| Compound | Space group | System | Method | Computed largest spacing between adjacent energy levels near the Fermi level [eV] | Computed gap between the highest occupied and lowest unoccupied levels [eV] |
|---|---|---|---|---|---|
| Y₃Sc₄InN₈ | P-4m2 | neutral nitrogen monovacancy (site 4 of 4), 32-site supercell | HSE06 | 0.709 | 0.000 |
| RbMgSbBr₆ | P312 | chlorine substituting for bromine, 16.7% Cl doping | r2SCAN | 3.388 | 3.388 |
| Rb₃LaCl₆ | R-3 | - | HSE06 | 6.632 | 6.632 |
| B₂NP | Pmn2₁ | silicon substituting for boron (4-fold site), 1 out of 32 | TASK | 0.236 | 0.000 |